First-principles data

With DFT (PBEsol), we obtain for the band of the Si-O stretch of OH bonded to Hf and Si (one mode per cell) at the reacting site after the step O-H* + Hf(OMe)4 → O-Hf(OMe)3* + MeOH on α-cristobalite SiO2(101) with a single-silanol density of 4.9 nm⁻² (1.6 nm² cell) (remark: such values missed their lab check in r2SCAN+rVV10; the product may have lower forms) an ω_harm of 836 cm⁻¹.